First-principles data

PET-OMat-S+D3(BJ) (machine-learned potential) predicts that an In_As× center (site 1 of 4) in tetragonal As₇Ga₆In (space group #119) (28-atom host supercell, chemical potentials taken from the elemental phases) has a formation energy of 2.21 eV.